compound  symmetry  case  lab value  theory  remark  result
Bi3CaO6  C2/c, #15  -  -  HSE06  -  calculated band gap 2.03 eV
Ti3HfN2  Amm2, #38  -  -  r2SCAN+rVV10  -  volume 13.0 Å³ per atom
strontium magnesium tungstate (Sr2MgWO6)  Fm-3m, #225  -  -  r2SCAN  -  energy of formation -3.01 eV per atom
delafossite silver indium oxide  R-3m, #166  (01-12) surface plane  -  DD-RSH-CAM, as a correction to r2SCAN+rVV10  -  ionisation energy by DD-RSH-CAM 6.82 eV; electron affinity by DD-RSH-CAM 4.39 eV
tellurium disulfide (TeS2)  R-3m, #166  -  -  optB86b-vdW  -  volume 24.9 Å³ per atom
TlTaTi2  Cmcm, #63  (1 3 0) surface plane  -  r2SCAN  -  work function 4.01 eV
BiSnPt2Ba  P21/m, #11  -  -  r2SCAN  -  energy of formation -0.79 eV per atom
Rb3InSb2  Ibam  -  -  r2SCAN+rVV10  -  volume 42.5 Å³ per atom
SnSc4N3  P63/mmc, #194  (10-10) surface plane  -  r2SCAN  on (10−10), next to Sc  energy of H2's fragments side by side in r2SCAN -0.04 eV
Au3AcGe  I4mm, #107  (1 1 2) surface plane  -  r2SCAN  -  adsorption energy of whole H2O in r2SCAN -0.96 eV
Y3Ni6Ge2  Im-3m  -  -  r2SCAN  -  mean linear thermal expansion at 300 K in the full quasi-harmonic approximation by r2SCAN 14.6 10⁻⁶/K; share of the positive part of the expansion at 300 K that modes with a negative Grüneisen parameter cancel, by r2SCAN 0.00 %
La27RhPt17  P1  -  -  r2SCAN  -  volume 27.9 Å³ per atom
Mg2Si2As3P  C2, #5  Si_{As}  -  r2SCAN, against HSE06's band edges  -  defect's acceptor level, above the valence-band top 0.93 eV; defect's deepest level, from the nearer band edge 0.90 eV; peak of the defect's emission 0.72 eV; defect's classical barrier to capture 0.62 eV
PtSr3P4  Immm, #71  -  -  r2SCAN  with spin-orbit coupling  energy above competing phases 51 meV/atom
CrB-type AlZr  -  (1 1 2) surface plane  -  r2SCAN  -  surface energy 1.89 J/m²
ZnNi5Fe4  Pmmm, #47  (0 0 1) surface plane  -  r2SCAN  -  adsorption energy of whole H2S in r2SCAN -0.95 eV
aluminum chloride (AlCl3)  C2/m, #12  (0 2 1) surface plane  -  r2SCAN+rVV10  -  surface energy 0.23 J/m²
Ni7Ge  Fm-3m, #225  -  -  r2SCAN  -  largest atomic moment 0.88 μB; magnetisation 0.51 T; size of the spin polarisation at Fermi level 68 %; lead of parallel spins over the best other order 33 meV per magnetic atom
SrPbGeO4  P212121  -  -  r2SCAN+rVV10  -  volume 15.4 Å³ per atom
NiAs-type vanadium phosphide  P63/mmc, #194  no spin  VP (P63/mmc): density 5 g/cm³ (specific gravity)  r2SCAN  -  density 5.12 g/cm³; cohesive energy 4.92 eV/atom; states at Fermi level 0.606 per eV per atom
monoclinic gallium(III) selenide  -  Pd_{Ga}  -  r2SCAN, against HSE06's band edges  -  defect's donor level, below the conduction-band bottom 1.93 eV; defect's acceptor level, above the valence-band top 0.81 eV; defect's deepest level, from the nearer band edge 0.81 eV; peak of the defect's emission 1.07 eV; defect's classical barrier to capture 1.25 eV
BaGa2B2O7  Cmcm  -  -  HSE06  -  complexity factor of the electrons in HSE06 1; electron mass in HSE06, in the lightest direction 0.38 mₑ; electron mass in HSE06, in the heaviest direction 0.48 mₑ; least vertical distance from the electrons' band to the next, near its edge, in HSE06 1.97 eV; assured complexity factor of the electrons in HSE06 1; assured density-of-states mass of the electrons in HSE06 0.44 mₑ
Cd8Ag4La  I4/mmm, #139  -  -  r2SCAN+rVV10  -  volume 20.7 Å³ per atom
UPbBa2O6  Fm-3m, #225  -  -  HSE06 with spin-orbit coupling where it matters, at 300 K  -  density-of-states mass of the holes in HSE06 6.27 mₑ